Formula & Symmetry & System & Method & Remark & Density of states within about 0.4 eV of the Fermi level [states/eV per atom] \\
\hline
SiGe$_7$ & Cm, #8 & - & MS2 & - & 0.033 \\
NbMoS$_4$ & R3m, #160 & neutral interstitial S, simulation box of 24 atoms & vdW-DF-cx & - & 0.208 \\
nonacobalt octasulfide (Co$_9$S$_8$) & I4/mmm, #139 & I substituting for S (4-fold site), 1 out of 16 & DFT-LDA & - & 0.492 \\
PtTe & R$\bar{3}$m, #166 & neutral Pt vacancy, simulation box of 28 atoms & DFT (PBE) & - & 0.490 \\
HfTaAlC & P$\bar{3}$m1, #164 & - & TPSS & - & 0.323 \\
TaC & P63mc & neutral Ta vacancy (site 1 of 2), 32-atom cell & DFT (PBE) & - & 0.388 \\
C54-titanium disilicide & - & - & RPBE & - & 0.364 \\
Sn2Ge3 & Cm & - & DFT (PBEsol) & - & 0.078 \\
Pd$_2$AuInSn & P3m1, #156 & - & DFT-LDA & - & 0.415 \\
D022 niobium trialuminide & I4/mmm, #139 & Ta substituting for Nb, 1 out of 9 & DFT (PBEsol) & - & 0.153 \\
molybdenum monophosphide (MoP) & P3m1, #156 & C substituting for P, 1 out of 18 & r2SCAN meta-GGA & - & 0.400 \\
AgSe & F$\bar{4}$3m, #216 & Li substituting for Ag, 1 out of 16 & RPBE & - & 0.859 \\
SnGe7 & Amm2 & Sb substituting for Sn, 1 in 4 & DFT (PBE) & doubtful & 0.115 \\
A15 Ta$_3$Sn & - & neutral Ta vacancy, simulation box of 32 atoms & DFT (PBE) & doubtful: the average over energy may be far from the value at the Fermi level itself, and can even change the other way & 0.861 \\
NiAs-type SnCu & - & - & r2SCAN meta-GGA & - & 0.339 \\
YIn$_3$N$_4$ & Pm$\bar{3}$m, #221 & O substituting for N (next to 4 In and 2 Y), 1 out of 16 & DFT-LDA & doubtful & 0.049 \\